Simulation summary

Task: estimate the optB88-vdW//rev-vdW-DF2 result for the reaction Ir(C2H4)2(Cp)* → Ir(C2H4)2* + (Cp)* on Ir(211) precovered with 1.6 (Cp) per nm² (1.82 nm² cell) (remark: the same calculation in rev-vdW-DF2 missed its lab check on clean surfaces' barriers; the barrier may be too high, as the path starts above the reactants' lowest state; the saddle has no imaginary mode on a rigid slab).
Answer: energy of the transition state relative to the gas-phase reactant -2.46 eV and energy of the transition state less that on the clean surface, both relative to the gas 2.24 eV

Task: estimate the RPBE//rev-vdW-DF2 result for H elimination from adsorbed SiH3OCH3 to adsorbed SiH2OCH3 on Si-terminated ZrSi2(021) (lattice axes c < a < b).
Answer: energy of the transition state relative to the gas-phase reactant 0.38 eV

Q: What does r2SCAN+rVV10//rev-vdW-DF2 give for the reaction Ru(EtCp)2* → Ru(cyclo[C(CH2CH3)CCHCHCH])(EtCp)* + H* on Ru(10-15) precovered with 11.8 H per nm² (1.69 nm² of surface per periodic cell) (remark: the same calculation in rev-vdW-DF2 missed its lab check on clean surfaces' barriers)?
A: The energy of the transition state relative to the gas-phase reactant is -1.29 eV and the energy of the transition state less that on the clean surface, both relative to the gas is 1.74 eV.

Q: What does r2SCAN+rVV10//rev-vdW-DF2 give for the reaction ScCp2Cl* → ScCpCl* + (Cp)* on Al/Sc-terminated Al3Sc(111) precovered with 10.3 Sc per nm² (2.03 nm² cell) (remark: the same calculation in rev-vdW-DF2 missed its lab check on clean surfaces' barriers; may include the slab's own magnetism; the program warned about an electronic state; DFT didn't follow the whole path)?
A: The energy of the transition state relative to the gas-phase reactant is -2.92 eV.

Task: estimate the r2SCAN+rVV10//rev-vdW-DF2 result for the reaction HCHO* → HCO* + H* on Mo(110) precovered with 10.7 O per nm² (1.12 nm² cell) (remark: the same calculation in rev-vdW-DF2 missed its lab check on clean surfaces' barriers; the layer has a lower arrangement that the search missed; any barrier to entering the layer is left out).
Answer: energy of the transition state relative to the gas-phase reactant -1.39 eV

Task: estimate the optB88-vdW//rev-vdW-DF2 result for the reaction Cu(Me-amd)* → Cu* + Me-amd* on Al-terminated θ-CuAl2(001) precovered with 16.4 H per nm² (1.46 nm² cell, Me-amd: N,N'-dimethylacetamidinate) (remark: the same calculation in rev-vdW-DF2 missed its lab check on clean surfaces' barriers; the saddle has no imaginary mode on a rigid slab; the surface itself rearranges; the layer rearranges into a higher form than its reference, and a lower one may exist; the search may have missed a lower arrangement of the layer; may include a further rebuilding of the surface).
Answer: energy of the transition state relative to the gas-phase reactant -4.08 eV

Q: What does RPBE//rev-vdW-DF2 give for the splitting of surface-bound Ti(CH3)Cl3 into surface-bound Ti(CH2)Cl3 and one hydrogen adatom on the Si termination of C54-TiSi2(111) precovered with CH3 at an areal density of 8.8 nm⁻² (1.36 nm² of surface per periodic cell) (remark: the surface itself rearranges; the layer rearranges into a higher form than its reference, and a lower one may exist; may include a further rebuilding of the surface)?
A: The energy of the transition state relative to the gas-phase reactant is 3.97 eV.

Q: What does rev-vdW-DF2 give for H2O(ads) → OH(ads) + H(ads) on Me-amd-precovered (2.5 nm⁻²) Rh(111) (1.57 nm² cell, Me-amd: N,N'-dimethylacetamidinate) (remark: this method missed its lab check on clean surfaces' barriers; any barrier to entering the layer is left out)?
A: The energy of the transition state relative to the gas-phase reactant is 0.28 eV.

Task: estimate the optB88-vdW//rev-vdW-DF2 result for the reaction WO2Cl2* → WO2Cl* + Cl* on Si-terminated tetragonal WSi2(112) precovered with 14.5 Si per nm² (1.24 nm² cell) (remark: the same calculation in rev-vdW-DF2 missed its lab check on clean surfaces' barriers; the search may have missed a lower arrangement of the layer).
Answer: energy of the transition state relative to the gas-phase reactant -1.94 eV and energy of the transition state less that on the clean surface, both relative to the gas 0.29 eV

Q: What does RPBE//rev-vdW-DF2 give for the reaction SiH2Cl2* → SiHCl2* + H* on Si-terminated Mo3Si(110) precovered with 14.8 F per nm² (1.35 nm² cell) (remark: the layer has a lower arrangement that the search missed; the surface itself rearranges; counts from the reactant's rearranged layer; may include a further rebuilding of the surface)?
A: The energy of the transition state relative to the gas-phase reactant is 2.53 eV.

Task: estimate the RPBE//rev-vdW-DF2 result for the reaction Ru(C6H6)(chd)* → Ru(cyclo[CH2CHCHCHCHCH])(C6H6)* + H* on Al-terminated RuAl(100) precovered with 1.9 CH3CH(CH2)CH3 per nm² (1.61 nm² cell, chd: 1,3-cyclohexadiene).
Answer: energy of the transition state relative to the gas-phase reactant 1.92 eV

Q: What does RPBE//rev-vdW-DF2 give for the reaction Ru(Me-amd)2(CO)2* → Ru(Me-amd)(CO)2* + Me-amd* on Ru/Si-terminated CsCl-type RuSi(110) (Me-amd: N,N'-dimethylacetamidinate) (remark: the path may rise further; only an estimate, as no saddle converged)?
A: The energy of the transition state relative to the gas-phase reactant is 1.91 eV.